[GFN1-xTB (tight binding)] Nb4MoS10 [R3m], neutral sulfur monovacancy (V(S)) (site 1 of 10), 45 atoms/cell: density of electronic states g(E) within roughly 0.4 eV on either side of the Fermi level = 0.776 states/eV per atom
[DFT (PBEsol)] FePd6Al [P4/mmm], neutral palladium-on-aluminum antisite (Pd(Al)), 32 atoms/cell: density of electronic states g(E) within roughly 0.4 eV on either side of the Fermi level = 0.879 states/eV per atom, spin polarisation near the Fermi level = -16.18 %, net spin magnetization integrated over the cell = 16.42 Bohr magnetons, maximum spin magnetic moment on a single atom = 3.272 Bohr magnetons
[r2SCAN+SOC] WPt9Cu2 [P4/mmm], neutral copper-on-platinum antisite (Cu(Pt)) (site 3 of 4), 48 atoms/cell: density of electronic states g(E) within roughly 0.4 eV on either side of the Fermi level = 0.832 states/eV per atom
[HSE12] Ru4NiAl2Ge3 [Cm]: density of electronic states g(E) within roughly 0.4 eV on either side of the Fermi level = 0.227 states/eV per atom
[DFT (PBEsol)] fcc gold, substitutional vanadium, sublattice concentration 1/27: density of electronic states g(E) within roughly 0.4 eV on either side of the Fermi level = 0.416 states/eV per atom, spin polarisation near the Fermi level = 26.35 %, maximum spin magnetic moment on a single atom = 2.403 Bohr magnetons
[DFT-LDA] YSc2Pd4In [R-3m], neutral Y-on-In antisite, 32-atom cell: density of electronic states g(E) within roughly 0.4 eV on either side of the Fermi level = 0.626 states/eV per atom
[r2SCAN meta-GGA] UAsSb [P4/nmm]: density of electronic states g(E) within roughly 0.4 eV on either side of the Fermi level = 0.905 states/eV per atom, maximum spin magnetic moment on a single atom = 1.994 Bohr magnetons
[r2SCAN meta-GGA] Nb2C (niobium subcarbide) [P-3m1], cadmium-on-niobium substitution (Cd(Nb)), sublattice concentration 1/18: density of electronic states g(E) within roughly 0.4 eV on either side of the Fermi level = 0.393 states/eV per atom
[HLE17] A15 trimolybdenum silicide [Pm-3n], gold-on-silicon substitution (Au(Si)), sublattice concentration 1/8: density of electronic states g(E) within roughly 0.4 eV on either side of the Fermi level = 0.529 states/eV per atom
[HSE06 hybrid DFT] Co7Ge2Si2 [P3m1], neutral silicon monovacancy (V(Si)) (8-fold site), 33 atoms/cell: density of electronic states g(E) within roughly 0.4 eV on either side of the Fermi level = 0.271 states/eV per atom, spin polarisation near the Fermi level = 4.65 %, net spin magnetization integrated over the cell = 27.04 Bohr magnetons, maximum spin magnetic moment on a single atom = 2.183 Bohr magnetons
[TASK] TaPdTe5 [Cmcm]: density of electronic states g(E) within roughly 0.4 eV on either side of the Fermi level = 0.277 states/eV per atom
[r2SCAN meta-GGA] CaRu2Ga5 [C2/m]: density of electronic states g(E) within roughly 0.4 eV on either side of the Fermi level = 0.437 states/eV per atom